Simulation summary

InGaScAlO6 (No. 8) / GGA-PBEsol (remark: doubtful: the cell and its end members may not have kept one structure) / mixing enthalpy with respect to Cm InGaAl2O6 and Cm InGaSc2O6: -38.40 meV atom⁻¹